First-principles data

At the TASK level, the point defect $\mathrm{As_{Ta}}$ in perovskite KTaO$_{3}$ (12.5% As) shows a median energy of optical transitions of 8.397 eV. At the r2SCAN+D3(BJ) level, the neutral point defect $\mathrm{V_{Ti}}$ (site 4 of 5) in trigonal Ti$_{5}$NbC$_{3}$N$_{3}$ in P3m1 (48-atom cell, from the pure elements) shows a defect formation enthalpy ΔH$_{f}$ of 5.67 eV.